Computed values

We ran HSE on Ga3Al2As3Sb2 (Cm) and found that its atomic volume is 25.2 Å³/atom.
When In₃Ga₂P₅ (#119) is calculated with HSE, the cell parameter a is 5.706 angstrom, the b lattice parameter is 5.706 angstrom, the cell length c is 28.79 angstrom, the crystal density is 4.526 g/cm^3, the nearest-neighbor distance averaged over all atoms is 2.465 angstrom and the average distance between Ga and its 4 nearest neighbours is 2.404 angstrom.
We ran PET-OMat-S (machine-learned potential) on a Pb-for-Ga substitution (Pb_Ga) in In₂GaAlAs₄ (#121) (sublattice concentration 1/5) and found that its substitution energy is 1.12 eV.
We ran PET-OMAD-S (machine-learned potential) on neutral antisite Cd on the Zn sublattice (Cd_Zn) (next to 4 S) in Cd₅Zn₂S₆Se (#160) (relative to the pure elements, supercell of 42 atoms) and found that its energy of formation is 0.12 eV.
We ran HISS+SOC on the (100) surface of In5P3Sb2 (C2) (19.4 Å film) and found that its theoretical minimum vertical band gap is 1.451 eV.
We ran r²SCAN on a Co-for-Pd substitution (Co_Pd) in Zr₂Pd₂InSb (#122) (sublattice concentration 1/8) and found that its substitution energy is 1.18 eV.
When a neutral Si vacancy (site 1 of 8) in Sn3Ge3Si8 (P1) (42-atom cell, from the pure elements) is calculated with PET-MAD-S 1.6 (machine-learned potential), the energy of formation is 3.52 eV.
When the CoNi(112̄0) surface (#187) (7.4 Å thick) is calculated with GGA-PBEsol, the workfunction is 4.54 eV.